First-principles data

formula, system, method, remark, result
•Ga≡N3 defect near the HfO2/GaN(0001) interface, "0.7 Å into the GaN from interface 1, the Ga face, (0001), of GaN against HfO2, total charge 0, reaction: Ga• + HF → Ga-F + H", HISS, "one path at one site in one model; the released atom ends up bonded, not free; not checked against measurements", energy of the reaction-path starting point relative to the neutral dangling bond and HF at infinite separation -0.09 eV; energy at the top of the minimum-energy path relative to the unreacted neutral dangling bond and isolated HF 0.64 eV
a Si dangling bond (backed by two Si and one O) near the interface of HfO2/SiO2 on Si(001) (model 2), "0.5 Å into the Si from interface 1, the upper (001) face of Si against SiO2, total charge 0, reaction: Si• + HF → Si-F + H", RPBE, "one path at one site in one model; the released atom ends up bonded, not free; the reactants have a lower arrangement; not checked against measurements", energy of the reaction-path starting point relative to the neutral dangling bond and HF at infinite separation -0.07 eV
SiO2 layer on Si0.75Ge0.25(110) strained to match silicon in-plane, "Si dangling bond (backed by three Si, a centre of the Pb family) near the interface, 0.7 Å into the Si0.75Ge0.25 from interface 2, total charge 0, reaction: Si• + HF → Si-F + H", r²SCAN+rVV10, "one path at one site in one model; the released atom ends up bonded, not free; not checked against measurements", energy of the reaction-path starting point relative to the neutral dangling bond and HF at infinite separation 0.10 eV; energy at the top of the minimum-energy path relative to the unreacted neutral dangling bond and isolated HF 1.04 eV; energy of the final state with respect to the neutral dangling bond plus free HF -0.17 eV
Si DB with three O nearest neighbours near the Si(001)/SiO2 interface (model #4), "3.3 Å into the amorphous SiO2 from interface 1, total charge 0, reaction: Si• + HF → Si-F + H", LC-ωPBE, "one path at one site in one model; the released atom ends up bonded, not free; the reactants have a lower arrangement; not checked against measurements", energy of the reaction-path starting point relative to the neutral dangling bond and HF at infinite separation 0.10 eV